Calculated properties

Within HISS, N on O's site in amorphous InGaZnO4 (at an O site originally bonded to Ga at 1.90 Å, Zn at 2.13 Å, In at 2.18 Å, In at 2.25 Å) (remark: a learned potential made the glass; not checked against measurements, and a related check on crystals missed; one site in one model) is found to have a reaction energy for filling the oxygen vacancy with ½N$_{2}$ (charge state 0 → -1, Fermi level at the CBM, negative if favorable) of -0.61 eV and a reaction energy for filling the oxygen vacancy with ½N$_{2}$ (charge state +2 → -1, Fermi level at the CBM, negative if favorable) of -1.26 eV.